DFT results

## La2AlSn in Amm2
PBEsol results
electronic density of states near the Fermi level (within about 0.2 eV): 1.052 states/eV per atom
average Fermi velocity: 2.290 10⁵ m/s
G_H: 25.91 GPa
Young's modulus (Voigt–Reuss–Hill average): 67.13 GPa
Hill-averaged Poisson ratio: 0.296
polycrystalline longitudinal elastic wave velocity v_l: 3.885 km s⁻¹

## Na2ThAs2 in P-3m1
PET-OMat-S (machine-learned potential) results
G_H: 26.75 GPa
Young's modulus (Voigt–Reuss–Hill average): 66.15 GPa
elastic stiffness c11: 92.98 GPa
elastic stiffness c12: 27.08 GPa
elastic stiffness c13: 25.65 GPa
elastic stiffness c33: 50.32 GPa

## Sr2Ag2AsPO8 in Amm2
r2SCAN results
effective mass of electrons: 0.41 mₑ

## Na3TaS2Se2 in Fmm2
r2SCAN+D3(BJ) results
remark: doubtful: it includes the strain energy of another functional's geometry
E_f: -1.3 eV/atom

## ordered Cd0.75Zn0.25Te in P-43m
PBEsol+D3(BJ) results
volume per atom: 31 Å^3/atom

## GdInO3 in R-3c
HSE06 results
largest single-site spin moment (m_max): 6.921 μ_B

## ScSi2 in Cmcm
HSEsol results
electronic density of states near the Fermi level (within about 0.2 eV): 0.294 states/eV per atom

## NbPt6Ga in P4/mmm
LDA results
remark: doubtful: it includes the strain energy of another functional's geometry
E_f: -0.6 eV/atom

## LaFCl2 in P63/mmc
rVV10 results
wavenumber of the lowest-lying optical phonon at the Brillouin zone centre (negative if imaginary): 25.49 1/cm

## MnCo2Ni2 in C2/m
r2SCAN results
remark: doubtful
G_H: 68.15 GPa
Young's modulus (Voigt–Reuss–Hill average): 181.4 GPa
highest phonon frequency at q = 0 for the cell used in the calculation: 276.6 1/cm
Hill-averaged Poisson ratio: 0.331
polycrystalline longitudinal elastic wave velocity v_l: 5.613 km s⁻¹
S-wave velocity of the polycrystalline material: 2.821 km s⁻¹

## LiSi2P3 in Imm2, +0.75% shear deformation between [001] and [100]
rev-vdW-DF2 results
energy relative to the unstrained structure: 0.150 meV per atom
τ_shear: 0.333 GPa

## Ti2MoAu in Fm-3m
LDA results
bulk elastic modulus: 198 GPa

## ordered In0.25Al0.75As in Cm
PET-OMAD-S (machine-learned potential) results
volume per atom: 24 Å^3/atom

## Y4AsBiSb2 in Cmmm, -1.2% biaxial strain in the (001) plane
PBEsol results
remark: without LO-TO splitting
ω_max(Γ): 197 1/cm

## Hf3Zn2In in P4/mmm, uniaxially strained by +1% along [001]
PBEsol results
wavenumber of the lowest-lying optical phonon at the Brillouin zone centre (negative if imaginary): 62.32 1/cm

## RbKAu4P2 in I-4
r2SCAN results
effective mass of electrons: 0.16 mₑ

## SrRuSi3 in I4mm
OFR2 results
electronic density of states near the Fermi level (within about 0.2 eV): 0.464 states/eV per atom

## Sc2S in P63/mmc
rMS-RPBEl results
electronic density of states near the Fermi level (within about 0.2 eV): 1.637 states/eV per atom

## NbNi2Si2 in I4/mmm
vdW-DF2 results
electronic density of states near the Fermi level (within about 0.2 eV): 0.602 states/eV per atom

## PtGaGe in F-43m
MS-PBEl results
volume per atom: 18 Å^3/atom

## CuAu2AsSe4 in I-42m
rVV10 results
remark: doubtful: it includes the strain energy of another functional's geometry
E_f: 0.1 eV/atom

## NbTaW in Imma
r2SCAN+rVV10 results
electronic density of states near the Fermi level (within about 0.2 eV): 0.388 states/eV per atom

## Y2Se3 in R-3m, same cell size and shape as Sc2Se3
TPSSh results
computed minimum direct band gap: 2.316 eV

## ordered CdSe0.5Te0.5 in P4/nmm
LDA results
volume per atom: 24 Å^3/atom

## SrRuNiO6 in P312
PBEsol results
magnetic moment per atom: 0.2 μ_B/atom

## C15 TiCo2 in Fd-3m
LDA results
electronic density of states near the Fermi level (within about 0.2 eV): 1.394 states/eV per atom

## FeNi2S4 in C2/m
r2SCAN+SOC results
remark: doubtful
electronic density of states near the Fermi level (within about 0.2 eV): 0.421 states/eV per atom
largest single-site spin moment (m_max): 3.344 μ_B
largest single-atom μ_orb (magnitude): 0.044 μ_B

## Al4PAsSb2 in R3m, +1.2% shear strain between [1-100] and [11-20]
PBEsol results
wavenumber of the lowest-lying optical phonon at the Brillouin zone centre (negative if imaginary): 41.32 1/cm

## NaSbTi2O6 in C2/m
HSE06 results
volumetric mass density: 3.795 g/cm³
mean nearest-neighbour (NN) spacing: 1.920 angstrom
lattice parameter along the a axis: 10.74 angstrom
lattice constant b: 5.373 angstrom
lattice parameter c: 5.502 angstrom
lattice parameter β (conventional cell): 112.0 °

## Hf2PtPd in P4/mmm
PET-MAD-S 1.6 (machine-learned potential) results
remark: doubtful: it relaxed to a cell whose proportions differ from the given one's by over 8%
wavenumber of the lowest-lying optical phonon at the Brillouin zone centre (negative if imaginary): -51.02 1/cm

## Ti4AsInN2 in P-6m2
LDA results
electronic density of states near the Fermi level (within about 0.2 eV): 0.472 states/eV per atom

## D022 MoNi3 in I4/mmm
SevenNet-0 (machine-learned potential) results
E_f: -0.1 eV/atom